First-principles data

DFT (r2SCAN) predicts that Er on C's site in Si2CN4 in Aea2 (remark: this charge state isn't settled) has a minimum Er–N interatomic distance in charge state +3 of 2.30 Å, a magnitude of the Er displacement from its lattice site for defect charge +3 of 2.27 Å, a minimum Er–N interatomic distance in charge state +2 of 2.17 Å, a magnitude of the Er displacement from its lattice site for defect charge +2 of 2.44 Å, a minimum Er–N interatomic distance in charge state +1 of 2.13 Å and a magnitude of the Er displacement from its lattice site for defect charge +1 of 2.34 Å.